Computed values

formula, symmetry, system, method, lowest optical phonon at the zone centre (negative if imaginary) [cm⁻¹]
WC-type niobium nitride, -, uniaxial strain ε = -3% along [11-20], DFT-PBEsol, 534.3
K3Cu3P2, R-3m, at 4 GPa, PET-OMat-S+D3(BJ) (machine-learned potential), 97.24
CdZn3S3Te, Cm, "+3% uniaxial strain along [100], other dimensions held", DFT-r2SCAN, 36.13
FePt2, Immm, -, DFT-r2SCAN, 92.84
I2KO6Rb, Pm, -, SevenNet-0 (machine-learned potential), -44.40
MgCdSi2P4, I-4, "+2.4% biaxial strain in the (001) plane, other dimensions held", PET-MAD-S 1.6 (machine-learned potential), 94.49
Cd2HgZnSe3S, Pmm2, +1.2% biaxial strain in the (001) plane, PET-MAD-S 1.6 (machine-learned potential), 26.47
As2In7Sb5, R3m, uniaxial strain ε = -1.5% along [11-20], DFT-PBEsol, 19.80
hexagonal tungsten carbide, -, -, MACE-MPA-0 (machine-learned potential), 579.0
Fe5In, P-3m1, -, DFT-r2SCAN, 135.8
Bi2O2Te (bismuth oxytelluride), I4/mmm, ε_biax = -1.6% in the (001) plane, DFT-PBEsol, 60.44
AcCuO6Te, P312, sheared by +3.6% between the [11-20] and [0001] axes, MACE-MPA-0 (machine-learned potential), 81.43